According to r2SCAN+rVV10, NbCrSe4 [P2/m, monoclinic] has a formation energy per atom of -0.83 eV atom⁻¹.
According to DFT (r2SCAN), Sn3GaAg4Sr2 [P-4m2, tetragonal] has an electronic density of states N(EF) with SO coupling of 0.42 per eV per atom.
At the hybrid DFT (HSE06) level, UKBS4 [P21/m, monoclinic] shows a computed electronic band gap of 2.04 eV.
According to DFT (r2SCAN), NiRhGe2 [Pmc21] has a plasma frequency of 3.51 eV, an rms band velocity at the Fermi level of 4.33 ×10⁵ m/s, a product of electrical resistivity ρ and carrier mean free path λ of 18.7 ×10⁻¹⁶ Ω m², a min. plasma freq. of 2.60 eV, a largest principal plasma frequency of 4.29 eV and a ρλ product along the best axis of 14.6 ×10⁻¹⁶ Ω m².
At the DFT (r2SCAN) level, ZnNb3Ti6 [P21/m, monoclinic] shows an average Ti Bader charge of 0.69 e, an average Nb Bader charge of -0.98 e and an average Zn Bader charge of -1.22 e.
According to DFT (r2SCAN), ScSnO2 [R-3m] has a density of states at the Fermi energy of 0.10 per eV per atom.
At the DFT (r2SCAN) level, Ga2Cu5Pd [Pbam, orthorhombic] shows an unscreened plasma energy of the conduction electrons of 6.71 eV, a smallest principal Drude plasma energy ħω_p of 6.47 eV, a quasi-static Q_LSPR (−ε1/ε2) at 633 nm of 0.73, a solar absorptivity of the opaque material of 25 %, a light transmittance τv of a 10 nm layer of 31 % and an average imaginary part of the interband relative permittivity (800–2500 nm) of 31.
At the DFT (r2SCAN) level, La3IO8 [Cmcm] shows a formation energy per atom of -2.62 eV atom⁻¹.
According to DFT (r2SCAN), Fe3GaN [Cmcm] has a cell volume per atom of 11.1 Å^3/atom.
According to hybrid DFT (HSE06), PbCd2Cl6 [P-31m] has a computed smallest direct band-gap energy Eg,dir of 4.55 eV, a computed E_gap with SO coupling of 3.87 eV and a computed smallest direct gap including spin–orbit coupling (SOC) of 3.89 eV.
At the r2SCAN+rVV10 level, YAsSe4 [P-1, triclinic] shows a Pugh's ratio B/G of 1.71, a longitudinal acoustic velocity of 2.79 km/s, a speed of sound (transverse waves) of 1.60 km/s, an average sound velocity of 1.78 km/s, a characteristic Debye temperature Θ of 175 K and a theoretical minimum κL of 0.37 W m-1 K-1.
At the r2SCAN+U level, α-VO4Te [P21/c, monoclinic] shows a number of electrons in occupied 2p states per O atom of 4.9 and a centre of gravity of the occupied O 2p states with respect to the top of the valence band of -4.06 eV.